First-principles data

When Y₂AuN (Cmcm) is calculated with r2SCAN meta-GGA, the magnetisation is 0.072 T and the spin polarisation at Fermi level is -35 %.
When Y10Ga3Si3 (P-62m) is calculated with r2SCAN meta-GGA, the magnetisation is 0.008 T and the spin polarisation at Fermi level is 11 %.
When CrPd₁₄Ga (P4/mmm) is calculated with r2SCAN meta-GGA, the magnetisation is 0.14 T and the spin polarisation at Fermi level is 29 %.
We ran r2SCAN meta-GGA on Bi2MgRhO6 (P21/c) and found that its magnetisation is 0.095 T and its spin polarisation at Fermi level is -85 %.
We ran r2SCAN meta-GGA on Sr₂Mg₂Ni₁₅ (R3̄m) and found that its magnetisation is 0.31 T and its spin polarisation at Fermi level is -67 %.
When VMnFe (P3m1) is calculated with r2SCAN meta-GGA, the magnetisation is 0.84 T and the spin polarisation at Fermi level is -3 %.
We ran r²SCAN+rVV10 on RbAgUSe₃ (Cmcm) and found that its magnetisation is 0.14 T.
When Ti₄Pt₂Zn₅ (P2/m) is calculated with r2SCAN meta-GGA, the magnetisation is 0.005 T and the spin polarisation at Fermi level is 3 %.